Computed values

- tetragonal AlLaO₃ [I4/mcm, tetragonal]: LDA calculated minimum vertical band gap 3.416 eV [measured: AlLaO3 (perovskite, R-3c): band gap 5.6 eV]